First-principles data

HfZr$_{2}$N$_{3}$ (P$\bar{3}$m1)
functional: optB88-vdW
density of states within about 0.2 eV of the Fermi level: 0.318 states/eV per atom

Cu$_{2}$Zn$_{3}$O$_{5}$ (R3m)
functional: DFT-LDA
density of states within about 0.2 eV of the Fermi level: 0.497 states/eV per atom
largest spin moment on one atom: 0.001 μB

MnSi (Pm$\bar{3}$m)
functional: GGA-PBEsol
density of states within about 0.2 eV of the Fermi level: 0.935 states/eV per atom
mean Fermi velocity: 4.117 10⁵ m/s
energy relative to the P213 structure: 118.0 meV/atom

Co5Pd3 (Pm)
functional: r2SCAN meta-GGA
density of states within about 0.2 eV of the Fermi level: 0.696 states/eV per atom
spin polarisation near the Fermi level: -60.91 %
largest spin moment on one atom: 2.020 μB

NbWS$_{2}$Te$_{2}$ (P3m1), uniaxial strain ∥ [1$\bar{1}$00]: +1%, transverse dimensions constant
functional: DFT-LDA
density of states within about 0.2 eV of the Fermi level: 0.646 states/eV per atom

Fe$_{4}$Co$_{3}$Ni (Cmmm), shear strain of +4.5% between the [100] and [010] directions
functional: GGA-PBEsol
density of states within about 0.2 eV of the Fermi level: 1.018 states/eV per atom
spin polarisation near the Fermi level: -71.97 %
largest spin moment on one atom: 2.688 μB
energy relative to the unstrained cell: 8.990 meV/atom
shear stress: 5.908 GPa

LiNi (Pm-3m)
functional: GGA-PBE
density of states within about 0.2 eV of the Fermi level: 0.836 states/eV per atom

Ge$_{3}$Sn (P$\bar{4}$m2), uniaxial strain ε = +2.4% along [110]
functional: DFT-LDA
density of states within about 0.2 eV of the Fermi level: 0.041 states/eV per atom
energy relative to the unstrained cell: 3.645 meV/atom
uniaxial stress, positive in tension: 1.992 GPa

Ga$_{4}$PSb$_{3}$ (Cm)
functional: GGA-PBE
remark: doubtful
density of states within about 0.2 eV of the Fermi level: 0.033 states/eV per atom

L12 LaSn3 (Pm-3m)
functional: rev-vdW-DF2
remark: doubtful: the k-mesh, or the interpolation on it, may be too coarse
density of states within about 0.2 eV of the Fermi level: 0.632 states/eV per atom
mean Fermi velocity: 5.785 10⁵ m/s

Sr$_{2}$N (R$\bar{3}$m)
functional: WC
density of states within about 0.2 eV of the Fermi level: 0.322 states/eV per atom
mean Fermi velocity: 4.645 10⁵ m/s

Co2TiAl4 (Cm)
functional: r2SCAN+rVV10
density of states within about 0.2 eV of the Fermi level: 0.555 states/eV per atom